CoFe2Zn (P4mm) by HSE (remark: doubtful) → energy of formation -0.07 eV/atom
Sc4LiCu2Zn (R-3m) by LDA → energy of formation -0.16 eV/atom
Ta3NiGe2Si2 (Pmm2) by rev-vdW-DF2 (remark: doubtful: it includes the strain energy of another functional's geometry) → energy of formation -0.16 eV/atom
Cs2RbAgF6 (Fm-3m) by r²SCAN → energy of formation -2.30 eV/atom
Ag2AlGaTe4 (Pc) by GAM → energy of formation -0.17 eV/atom
ZrMo5 (Cmmm) by HSE → energy of formation 0.00 eV/atom
AuAg (P2_1/m) by HSE (remark: doubtful: it includes the strain energy of another functional's geometry) → energy of formation -0.04 eV/atom; vs experiment: Ag0.5Au0.5 (alloy, Fm-3m): formation enthalpy = -0.95 kcal/mol (solid solution)
Y3ScGeBiSe2 (Pm) by r2SCAN+SOC → energy of formation -1.53 eV/atom
PbSnGePAs (P1) by SOGGA → energy of formation 0.06 eV/atom
Ge2H6Zn (P2_1/c) by HSE (remark: doubtful: it includes the strain energy of another functional's geometry) → energy of formation 0.17 eV/atom
KCs3I4 (Cmmm) by HSE → energy of formation -1.73 eV/atom
VTe2 (P-6m2) by r2SCAN+rVV10 → energy of formation -0.40 eV/atom